Computed values

At the r2SCAN level, hafnium nitride (HfN) [Fm-3m] (in shear on (111) along [11-2], other stresses relaxed) (remark: this method missed its lab check; in r2SCAN an instability sets in before the peak) shows an ideal shear strength (first maximum of the true stress) of 42.7 GPa and a ratio of ideal shear strength to shear modulus of 0.214.

According to RPBE, zirconium nitride (ZrN) [Fm-3m] (under a constant hydrostatic tension of 2 GPa, in shear on (110) along [1-10], other stresses relaxed, stress and strain counted from the hydrostatic state) (remark: not checked against measurements; in r2SCAN an instability sets in before the peak) has an ideal shear strength (first maximum of the true stress) of 21.1 GPa and a shear strain (engineering) at peak stress of 17.5 %.